m-ZrO$_2$ (111) slab in vacuum (P21/c, 6 cation layers), clean film with 2 Al on the Zr sublattice and 1 O vacancy per cell (A = 49 Å²), Al in the cation layer nearest the vacuum by LDA on r2SCAN+rVV10 geometries (remark: the same calculation in r2SCAN+rVV10 missed its lab check) -> Al segregation energy ΔE$_{seg}$ (mid-film reference, negative when energetically preferred) -0.779 eV per Al